DFT results

| Formula | Symmetry | System | Theory | Remark | Tensile σ_ideal (first true-stress peak) [GPa] | ε_eng at peak tensile stress [%] | Solute-induced relative change in the host's ideal strength in tension [%] |
|---|---|---|---|---|---|---|---|
| W | Im-3m | ordered alloy with Sc on 1 of 16 W sites, neutral W15Sc cell of symmetry Pm-3m, in tension along [100], other stresses relaxed | DFT-r2SCAN | not checked against measurements; earlier instabilities weren't tested | 31.3 | 15 | -3.3 |